Q: What does HSE give for a lithium-for-gallium substitution next to an iron-for-gallium substitution in monoclinic Ga2O3 (charge -2, spin 5/2, on the Ga site with 6 O at a mean 2.00 Å and the Ga site with 6 O at a mean 2.00 Å, about C1 symmetry, nucleus: O with 1 Ga at 1.79 Å, 1 Fe at 1.86 Å and 1 Li at 2.06 Å, 1.86 Å from the atom with the most spin)?
A: The net p-electron spin within the atom's projector augmented-wave sphere is 0.180 electrons.

Q: What does r²SCAN give for a magnesium-for-aluminum substitution next to a beryllium-for-aluminum substitution in wurtzite AlN in P63mc (energetically preferred configuration in each charge state) (remark: not checked against measurements)?
A: The lowest principal value of the force dipole tensor at defect charge q = 0 (positive when it dilates the crystal) is 1.7 eV, the median of the three elastic dipole tensor eigenvalues for the defect with charge 0 (positive when the crystal tends to expand) is 5.0 eV and the maximum eigenvalue of the elastic dipole tensor Pij for q = 0 (positive = expansive) is 6.3 eV.

Task: estimate the harmonic transition-state theory on optB88-vdW//rev-vdW-DF2 result for the SiH3CH3* → SiH2CH3* + H* step on Si-terminated Mo3Si(110) at a PF3 precoverage of 3.7 nm⁻² (1.35 nm² surface supercell) (remark: the same calculation in rev-vdW-DF2 missed its lab check on clean surfaces' barriers; the layer rearranges into a higher form than its reference, and a lower one may exist; the saddle has no imaginary mode on a rigid slab).
Answer: log10 of the forward rate coefficient in s⁻¹ at 200 °C 11.1, log10 of the forward rate coefficient in s⁻¹ at 300 °C 11.3, log10 of the forward rate coefficient in s⁻¹ at 400 °C 11.5 and log10 of the reverse rate coefficient in s⁻¹ per surface site at 300 °C, for unit coverages of the reacting species 9.9

Q: What does HSE06 on r²SCAN geometries give for an H atom (neighbours In at 1.83 Å (which has 4 O), In at 2.13 Å (5 O); nearest O at 2.83 and 2.86 Å) at an O vacancy holding one H (charge 0; as H on metal; the missing O was bonded to 3 In; nearest metals In at 2.0 Å, In at 2.3 Å, Zn at 2.8 Å, In at 2.8 Å and Zn at 3.2 Å) in a-In-Zn-O (cation ratio In:Zn = 1:1) (remark: a learned potential made the glass; it may ionize in a larger cell; this form is never the stable one in HSE06)?
A: The l = 0 component of the spin population in the atom's PAW augmentation sphere is 0.008 electrons.

Task: estimate the HSE06 on r²SCAN+rVV10 geometries result for polar orthorhombic (Pca21) HfO2 with Sc on 6.25% of the cation sites and compensating vacancies on 1.56% of the O sites ((111) layer under equibiaxial strain of -2%, one Hf30Sc2O63 special quasi-random cell, domain-wall-free switching with interchange of spacer and polar sublayers).
Answer: calculated Eg (at the transition state) 5.55 eV

Q: What does RPBE give for a regular Al-O bond near the interface of Al2O3 on 4H-SiC(0001) (1.3 Å into the amorphous Al2O3 from interface 1, the Si face, (0001), of 4H-SiC against Al2O3, total charge 0, reaction: Al-O + H2 → Al-H + H-O) (remark: one path at one site in one model; the bonds that change differ from those named; not checked against measurements)?
A: The Ea (forward) is 1.14 eV, the reverse energy barrier is 0.30 eV and the total-energy change from initial to final state is 0.84 eV.

Task: estimate the r²SCAN ΔSCF on r²SCAN+rVV10 geometries result for a Cl atom (bonded to Al; one of 3 alike) of intact adsorbed AlCl3 on amorphous Si3N4 (F: 4.3 nm⁻², NH: 4.3 nm⁻²) (θ = 0.86 nm⁻²) (remark: not checked against measurements; one small patch, and a learned potential made the glass; the surface is metastable, as it has a lower form).
Answer: Cl 2p3/2 BE shift (reference: Cl attached to Al in AlCl3 vapor) -2.72 eV, initial-state component of the Cl 2p3/2 binding energy shift with respect to Cl bound to Al in gaseous AlCl3 -1.62 eV and final-state component ΔE_final of the Cl 2p3/2 shift from Cl bonded to Al in AlCl3 gas -1.10 eV

Q: What does PBEsol + Landauer transport give for Sn at the Σ3(112)[1-10] symmetric tilt GB in fcc Ir (substitutional solute on the Ir site, 1.38 atoms nm⁻²) (remark: the same calculation in r2SCAN missed its lab check on pure metals' clean boundaries; may not be converged)?
A: The added area-specific resistance vs. the undoped boundary is 0.060 fΩ m², the specific resistance is 0.622 fΩ m², the electron reflection coefficient R (mean) is 55.6 % and the area-normalized Landauer conductance is 0.8933 ×10¹⁵ S/m².

Task: estimate the PBEsol on HSE06 geometries result for the hydrogen interstitial next to an aluminum-for-zirconium substitution in ordered Hf0.5Zr0.5O2 in Pc (polar orthorhombic phase, Hf and Zr in alternate (001) planes, charge -1, spin 1/2, about C1 symmetry, nucleus: Zr with 7 O at 2.06 to 2.28 Å, 3.47 Å from the atom with the most spin) (remark: not checked against measurements; this charge is never the stable one).
Answer: ⁹¹Zr quadrupole coupling constant CQ -18.1 MHz

Q: What does HSE give for magnesium at a substitutional site in Ge-I (at the measured lattice, charge -1, spin 1/2, about Cs symmetry, nucleus: Ge with 4 Ge at 2.42 to 2.46 Å, 2.42 Å from the atom with the most spin, mean of 2 alike) (remark: not fully relaxed; probably depends on the cell's size; sensitive to the k-mesh; the isotropic part lacks core polarization)?
A: The isotropic hyperfine coupling A_iso of the ⁷³Ge nucleus is 2.48 MHz and the ⁷³Ge axial hyperfine parameter b (defined by A∥ = a + 2b) is -1.65 MHz.

Q: What does G0W0@ωB97X-D3(BJ)//ωB97X-D3(BJ) give for gaseous HfCl3(NMe2) (name: trichloro(dimethylamido)hafnium) (remark: not checked against measurements)?
A: The binding energy of occupied level 13, counted from the highest, with levels of like energy grouped is 16.2 eV, the binding energy of occupied level 14, counted from the highest, with levels of like energy grouped is 16.6 eV, the binding energy of occupied level 15, counted from the highest, with levels of like energy grouped is 20.7 eV, the binding energy of occupied level 16, counted from the highest, with levels of like energy grouped is 23.7 eV, the binding energy of occupied level 17, counted from the highest, with levels of like energy grouped is 24.5 eV and the binding energy of occupied level 18, counted from the highest, with levels of like energy grouped is 28.0 eV.

Q: What does r²SCAN+rVV10//rev-vdW-DF2 give for adsorbed CH3O on Hf/N-terminated HfN(100) (remark: the same calculation in rev-vdW-DF2 missed its lab check)?
A: The formation energy relative to CH4(g), H2O(g) and H2(g) is -0.89 eV.

Task: estimate the r²SCAN with half a core hole result for an O atom (neighbours Zn at 1.98 Å (which has 4 O), Zn at 1.99 Å (4 O), In at 2.18 Å (6 O), In at 2.18 Å (6 O)) in amorphous In-Ga-Zn oxide (In:Ga:Zn = 1:1:2) (defect-free, quenched sample 8, 1 eV broadening, energy scale calibrated to ZnO's measured peak) (remark: such values missed their lab check; a learned potential made the glass).
Answer: oxygen K-edge XAS onset (0.25 Mb cross-section threshold) 531.88 eV, center of mass of the O K-edge XAS spectrum between 528 and 548 eV 538.81 eV, X-ray absorption peak energy Ep (O K edge, 1st of 3 peaks) 533.4 eV, energy of the 2nd of 3 peaks in the O K-edge XANES 537.7 eV and O K-edge XANES peak position (peak 3 of 3) 539.6 eV

Task: estimate the GGA-PBEsol result for wurtzite GaN with Sr on 12.5% of the cation sites and Zr on 12.5% of the cation sites (stress-free, one quasi-random Ga36Sr6Zr6N48 cell, uniform polarization reversal through the layered hexagonal structure) (remark: not checked against measurements).
Answer: activation barrier for ferroelectric switching 300.1 meV per formula unit, energy difference between the reversed and initial states at fixed dopant positions -4.1 meV per formula unit and Ps = ΔP/2 along the c axis 117.7 μC cm⁻²

Q: What does r²SCAN+rVV10 give for O-deficient, Nd-doped monoclinic ZrO2 (P21/c), 6.25% of cation sites holding Nd and 1.56% of O sites empty for charge neutrality (0% biaxial strain relative to the polar phase's (001) plane, lowest-energy orientation for this phase, one Zr30Nd2O63 SQS cell)?
A: The mean Bader charge on Nd atoms is 2.19 e, the mean Bader charge on Zr atoms is 2.68 e and the mean Bader charge on O atoms is -1.34 e.

Task: estimate the HSE result for an oxygen-site vacancy next to a zirconium-for-yttrium substitution in cubic Y2O3 (energetically preferred configuration in each charge state) (remark: the supercell may bias an open shell's anisotropy; not checked against measurements).
Answer: lowest principal value of the force dipole tensor at defect charge q = 0 (positive when it dilates the crystal) -5.0 eV, median of the three elastic dipole tensor eigenvalues for the defect with charge 0 (positive when the crystal tends to expand) -2.7 eV and maximum eigenvalue of the elastic dipole tensor Pij for q = 0 (positive = expansive) -0.9 eV